Calculated properties

Compound	Method	Nearest-neighbour Co–Co spacing (minimum) [Å]	Minimum Co-Si distance [Å]	Nearest-neighbour Si–Si spacing (minimum) [Å]
Σ7 (321) twin boundary in B20 CoSi	DFT (r2SCAN)	2.50	2.16	2.39